Simulation summary

Compound; Symmetry; Case; Method; Remark; Result
Ag2GaAlTe4; I-4; -; r²SCAN and r²SCAN+rVV10; signs depend on the cell's orientation; "lattice contribution to the linear electro-optic coefficient r41 -0.66 pm/V; lattice contribution to the linear electro-optic coefficient r63 -0.31 pm/V; lattice contribution to the linear electro-optic coefficient r13 -0.05 pm/V; lattice contribution to the linear electro-optic coefficient r51 -0.11 pm/V"
CoK2Se2; Ibam; -; r²SCAN+rVV10; -; ΔE_f -0.99 eV/atom
Pr3NiGa10; Pmmm; -; r²SCAN; -; "root-mean-square Fermi velocity 0.64 ×10⁶ m/s; logarithmic average phonon frequency ω_log 11 meV; α²F(ω)/ω-weighted RMS phonon energy 14 meV; λ⟨(ħω)²⟩ 74 meV²; energy below which phonons contribute 50% of the EPC constant λ 10 meV; energy of the highest-frequency phonon mode 33 meV"
In4SeS3; Pmn21; electron carriers; HSE06 + SOC; -; maximum PF/τ at 900 K with a Seebeck coefficient of at least 100 μV/K in magnitude 17 ×10¹⁰ W/(m K² s)
Heusler InAu2Y; -; -; r²SCAN; -; "vibrational contribution to the free energy at 50 K 14 meV/atom; vibrational contribution to the free energy at 100 K 4 meV/atom; vibrational contribution to the free energy at 200 K -31 meV/atom; vibrational contribution to the free energy at 298 K -78 meV/atom; vibrational contribution to the free energy at 600 K -266 meV/atom; vibrational contribution to the free energy at 1000 K -576 meV/atom"
Ca2Ga2Se2S3; P-3m1; -; r²SCAN+rVV10; -; "vibrational contribution to the free energy at 50 K 36 meV/atom; vibrational contribution to the free energy at 100 K 32 meV/atom; vibrational contribution to the free energy at 200 K 15 meV/atom; vibrational contribution to the free energy at 298 K -12 meV/atom; vibrational contribution to the free energy at 600 K -138 meV/atom; vibrational contribution to the free energy at 1000 K -363 meV/atom"
PtCa2O4; Pbam; temp. 600 K; r²SCAN; -; "median group velocity v_g of the heat carriers in the direction of maximum thermal conductivity 2.9 km s⁻¹; κ-weighted median phonon lifetime for transport along the most conductive direction 3.9 ps"
Bi2Pb2Te5; P-3m1; temp. 300 K; r²SCAN+rVV10; -; "grain-interior phonon thermal conductivity parallel to a at 100 nm grain size 1.6 W m⁻¹ K⁻¹; intragrain lattice thermal conductivity along b for a grain size of 100 nm 1.6 W m⁻¹ K⁻¹; lattice thermal conductivity along the c axis within a single 100 nm grain 0.55 W m⁻¹ K⁻¹"
MoP2; Cmc21; electron carriers; r²SCAN + SOC; The undoped crystal's own electrons and holes change the coefficient by 10 μV/K or more up to 10²¹ per cm³ at 300 K, up to 10²¹ at 600 K and up to 10²¹ at 900 K, and the second set's often at heavier doping and lower temperature too. Those values, of which some even have their sign reversed, hang on the overlap, and on giving electrons and holes the same relaxation time. r2SCAN can close a real gap. HSE06 gives these bands no gap; "Seebeck coefficient at room temperature and a carrier concentration of 1e+18 cm⁻³ 1 uV/K; Seebeck coefficient at room temperature and a carrier concentration of 1e+19 cm⁻³ 1 uV/K; Seebeck coefficient at room temperature and a carrier concentration of 1e+20 cm⁻³ 1 uV/K; Seebeck coefficient at room temperature and a carrier concentration of 1e+21 cm⁻³ -1 uV/K"
SmNaSe2; R-3m; -; r²SCAN+rVV10; -; "Na c-axis RMS displacement at 298 K 0.129 Å; u_rms,⊥c(Na, 298 K) 0.142 Å; Sm c-axis RMS displacement at 298 K 0.108 Å; u_rms,⊥c(Sm, 298 K) 0.085 Å; Se c-axis RMS displacement at 298 K 0.099 Å; u_rms,⊥c(Se, 298 K) 0.093 Å"
RuSbP; Pmn21; p-type conduction; HSE06 + SOC; -; "Seebeck coefficient at 900 K and a carrier concentration of 1e+18 cm⁻³ 72 uV/K; Seebeck coefficient at 900 K and a carrier concentration of 1e+19 cm⁻³ 393 uV/K; Seebeck coefficient at 900 K and a carrier concentration of 1e+20 cm⁻³ 310 uV/K; Seebeck coefficient at 900 K and a carrier concentration of 1e+21 cm⁻³ 164 uV/K"
rhombohedral NdOF; R-3m; at 600 K; r²SCAN; -; "lattice thermal conductivity along the a axis 4.4 W m⁻¹ K⁻¹; b-direction phonon thermal conductivity k_ph 4.4 W m⁻¹ K⁻¹; LTC along the c-axis 2.9 W m⁻¹ K⁻¹"
Na3ScB2O6; P21/c; -; r²SCAN; -; "highest lattice vibrational frequency 1404 cm-1; highest longitudinal-optic mode frequency at the Brillouin zone centre 1401 cm-1; average phonon frequency 450 cm-1; Debye temp. (from avg. phonon frequency) 864 K; largest frequency gap in the phonon band structure 208 cm-1; energy of zero-point lattice vibrations 83.7 meV/atom"
IrSi3As2; P1; temp. 300 K; r²SCAN; -; "κ_L 18 W m⁻¹ K⁻¹; isotopically pure κ_ph 18 W m⁻¹ K⁻¹; lattice contribution to the thermal conductivity with 100 nm grains 7.3 W m⁻¹ K⁻¹; lattice heat diffusivity 8.9 mm²/s; isochoric heat capacity per unit volume 1.98 MJ/(m³ K); heat-capacity-weighted anharmonic linewidth-to-frequency ratio in percent 0.42"
Bi2Si3O9; P63/m; -; r²SCAN; -; "average linear thermal expansion coefficient at room temperature 5.9 ×10⁻⁶ K⁻¹; average linear thermal expansion coefficient between 300 and 1000 K 6.9 ×10⁻⁶ K⁻¹; mean linear CTE at room temperature (full QHA) 6.1 ×10⁻⁶ K⁻¹; Gruneisen constant at room temperature 0.48; (∂P/∂T)_V at room temperature 0.97 MPa/K; ΔV_ZP/V_static 0.56 % of volume"
MnCsBr3; P63/mmc; -; r²SCAN+U+rVV10 and HSE06; -; "frequency ω of the strongest infrared-active mode 190 cm-1; I_IR of the strongest band 199 km/mol; total IR intensity 469 km/mol; maximum polar-mode LO frequency ω_LO 216 cm-1"